Pca2_1 ZrO2 (100) slab in vacuum (6 cation layers), polar axis c, 1×2 cell, bare, doped with 2 Gd for Zr and 1 O vacancy per 51 Å² cell, dopants in the middle layers by r2SCAN+rVV10 (remark: not checked against measurements; the doped film is only metastable; the k-mesh can miss a band edge; 4f levels left out) → ionisation energy I measured to the upper of the slab's two vacuum levels 7.58 eV, ionization potential (IP) at the face with the lower vacuum level 7.24 eV, electron affinity of the surface with the higher vacuum level 3.88 eV, E_vac − E_CBM on the side where the vacuum level is lower 3.54 eV, calculated band-gap energy (counting any surface states) 3.7 eV
wurtzite AlN alloyed with In at 8.33% of the cation sites, stress-free, single Al44In4N48 special quasirandom structure, collective polarization reversal through the hexagonal-BN-like intermediate by r2SCAN+rVV10 → transition-state cell volume normalized per cation site 20.23 Å3, lattice parameter ratio c/a of the transition-state structure 1.273, calculated band-gap energy (at the transition state) 3.3 eV
Gd/Nb co-substituted Pca2₁ Hf0.5Zr0.5O2 (Gd on 12.5% of cation sites, Nb on 12.5% of cation sites), zero external stress, single Hf12Zr12Gd4Nb4O64 SQS cell, concerted ferroelectric switching by O migration across the cation layers via Pbcm by DFT (LDA) (remark: not checked against measurements) → ferroelectric switching barrier 120.8 meV per formula unit, energy offset of the reversed-polarization state from the starting state, without dopant migration 0.7 meV per formula unit, Ps along c (ΔP/2) 66.0 μC cm⁻²
fcc Ir(111) with an ordered adlayer of one O atom per primitive surface cell, primitive surface cell by PBEsol with spin–orbit coupling + Boltzmann transport (remark: the same calculation in r2SCAN missed its lab check; the layer's order was imposed; the layer has no moiré or disorder to scatter from) → surface diffuseness 1 − p (0 = fully specular) 0.494, surface-scattering contribution to the resistivity–thickness product per surface, thick-film limit 3.08 μΩ cm nm
fluorinated (-111)-oriented slab of monoclinic HfO2 with 18.3 × 10¹⁴ fluorine atoms per cm², reaction Hf(HCOO)3* + F* → Hf vacancy + HfF(HCOO)3(g) at a top Hf atom (originally bonded to already come out onto the surface, 6.3 Å from its site, and has 6 F), rebuilt surface geometry, in-plane cell area 1.31 nm² by r2SCAN+rVV10 (remark: not checked against measurements; the surface has many rebuilt forms, and lower ones may exist; the surface is metastable, as it has a lower form) → desorption energy of the volatile etch product 4.03 eV
Au (gold), diffusion of interstitial nitrogen, path: the lowest for long-range travel by DFT-r2SCAN (remark: the same calculation in PBEsol missed its lab check) → lowest principal component of the activation elastic dipole tensor, transition state minus the orientation average of the ground state (positive if the crystal expands) -2.4 eV, intermediate principal value of the saddle-point elastic dipole tensor relative to the orientation-averaged ground state (positive = expansive) 0.9 eV, maximum eigenvalue of the elastic dipole difference P_saddle − ⟨Pgs⟩, with ⟨ ⟩ the average over orientations (positive = expansive) 0.9 eV
K-Hg compound K2Hg7 in P-3m1, r2SCAN-optimized geometry by r2SCAN with spin–orbit coupling + Boltzmann transport with a constant relaxation time (remark: the same calculation in r2SCAN missed its lab check on Hall coefficients for a constant mean free path) → ordinary low-field Hall coefficient RH for B ∥ a at 295 K (negative for electrons) -1.05 ×10⁻¹⁰ m³/C, low-field ordinary Hall coeff. (295 K, B ∥ c, n-type negative) 4.01 ×10⁻¹⁰ m³/C, ordinary RH at 295 K (low-field limit, directional average, negative if electron-like) 0.637 ×10⁻¹⁰ m³/C
pre-reactive complex for gas-phase ligand exchange between MoF6 and Al(CH3)3 to form Mo(CH3)F5 and Al(CH3)2F, singlet spin state by r2SCAN-D4//ωB97X-D3(BJ) (remark: not checked against measurements) → H − H(separated reactants) at 298 K -27.0 kJ/mol
layer of I adatoms on the Si-terminated (10-11) surface of hexagonal MoSi2, surface cell area 1.07 nm² by optB88-vdW//rev-vdW-DF2 (remark: not checked against measurements) → average formation energy per adsorbate at a coverage of 5.6 nm⁻², relative to gas-phase I2 -1.31 eV
OH-terminated amorphous SiO2 (4.1 OH nm⁻²), reaction BuCCH → C6H9* + H* (by C-H scission, opening one of the surface's Si-O bonds; BuCCH = 1-hexyne), in-plane cell area 1.45 nm², pressure of the gas 10 Pa by transition-state theory on rev-vdW-DF2//r2SCAN+rVV10 (remark: this method missed its lab check on sticking probabilities; a higher saddle may lie on the way; one patch of a glass that a learned potential made; the slab has a lower form; with estimated vibrations) → common logarithm of the forward reaction rate coefficient (per second, from the adsorbed state) at 250 °C -7.4
wurtzite AlN alloyed with B at 4.17% of the cation sites, (0001) film with εxx = εyy = +3% in the film plane, one Al46B2N48 SQS supercell, all dipoles reversed together via the layered hexagonal structure by DFT (LDA) → Ps along c (ΔP/2) 123.0 μC cm⁻²
amorphous indium-gallium oxide with a cation ratio of In:Ga = 1:1 by DD-PBE0 (remark: a learned potential made the glass; larger cells give narrower gaps) → calculated Eg including tail states 3.60 eV
polar orthorhombic (Pca21) ZrO2 with In on 6.25% of the cation sites and compensating vacancies on 1.56% of the O sites, (111) film at 0% biaxial strain, one quasi-random Zr30In2O63 cell, single domain, axis 1 the long one and 3 along the polarization as counted from fluorite by DFT-PBEsol (remark: not checked against measurements) → elastic stiffness constant C11 345 GPa, elastic stiffness constant C22 364 GPa, elastic stiffness constant C33 363 GPa, elastic stiffness constant C23 127 GPa, elastic stiffness constant C13 112 GPa, elastic stiffness constant C12 141 GPa
isolated tin adatom on an unsupported 2H-WSe2 monolayer by dielectric-dependent range-separated hybrid r2SCAN (remark: such values missed their lab check) → charge-state transition level (2+/+) referenced to the VBM -0.05 eV, charge-state transition level (2+/+) under the CBM 2.63 eV, (+2/+1) transition level referenced to vacuum -5.82 eV, charge-state transition level (+/0) referenced to the VBM 0.92 eV, donor ionization energy (+/0) 1.65 eV, (+1/0) transition level referenced to vacuum -4.84 eV
V + Ge system (two neutral atoms in free space), for the lowest state found, signed by the polarity of the germanium end by scalar-relativistic r2SCAN → μ(R = 1.2 Å) -2.43 D, μ(R = 1.3 Å) -3.09 D, μ(R = 1.4 Å) -1.40 D, μ(R = 1.5 Å) -0.97 D, μ(R = 1.6 Å) -1.45 D, μ(R = 1.8 Å) -2.23 D
bare TiN(100), ordered monolayer of the thiol C10H5F17S (R-SH → RS* + ½ H2, R = 1H,1H,2H,2H-perfluorodecyl) by BEEF-vdW on rev-vdW-DF2 geometries (remark: not checked against measurements; a small difference, which magnifies errors) → differential reaction energy per molecule from 2.80 to 3.20 molecules/nm² (negative = favorable) -1.8 eV, differential reaction energy per molecule from 3.20 to 3.74 molecules/nm² (negative = favorable) -1.1 eV